Computed values

yttrium scandium indium nitride YScInN₃ (space group P3m1), -2% strain applied along the [0001] axis by DFT-PBEsol => average transverse strain 0.446 %
SrHfRu2Ge2 (space group Pmn21), +2% uniaxial strain along [010] by DFT-PBE => average transverse strain -0.329 %
TlGeI₃ (space group R3m), +0.8% strain applied along the [0001] axis by DFT-r2SCAN => average transverse strain -0.129 %
tantalum tungsten molybdenum phosphide TaWMoP₃ (space group P3m1), +4.5% strain applied along the [0001] axis by DFT (LDA) => average transverse strain -1.565 %
Se (space group P3₁21), +2% strain applied along the [11-20] axis by PBE+D3(BJ) => average transverse strain -0.468 %
gallium scandium nitride Ga₂ScN₃ (space group P6₃mc), +0.8% strain applied along the [11-20] axis by DFT-PBE => average transverse strain -0.223 %
hafnium telluride HfTe₂ (space group P-3m1), -3% strain applied along the [1-100] axis by PBE+D3(BJ) => average transverse strain 0.610 %
Zr-Co-Al compound Zr₃Co₈Al (space group R3m), -1.2% strain applied along the [0001] axis by DFT-PBE => average transverse strain 0.377 %
strontium zinc antimonide SrZn₂Sb₂ (space group P-3m1), -1.5% strain applied along the [11-20] axis by DFT-r2SCAN => average transverse strain 0.341 %
zircon (ZrSiO₄), +0.75% strain applied along the [001] axis by DFT-PBEsol => average transverse strain -0.236 %
tungsten molybdenum nitride W₂MoN₃ (space group P-6m2), -3% strain applied along the [1-100] axis by DFT-PBEsol => average transverse strain 0.752 %
scandium indium gallium nitride Sc₃InGaN₅ (space group I4mm), -1% strain applied along the [001] axis by DFT-PBEsol => average transverse strain 0.282 %
BaSrHf2O6 (space group P4/mmm), +1.2% uniaxial strain along [110] by DFT-PBEsol => average transverse strain -0.345 %
magnesium mercury sulfide MgHgS₂ (space group R3m), -0.8% strain applied along the [11-20] axis by DFT (LDA) => average transverse strain 0.303 %
1:2 ordered perovskite Ba₃MgNb₂O₉, -3.6% strain applied along the [0001] axis by DFT-r2SCAN => average transverse strain 0.808 %
beta-LaSc₃B₄O₁₂ (space group R32), -3% strain applied along the [1-100] axis by DFT-PBEsol => average transverse strain 1.156 %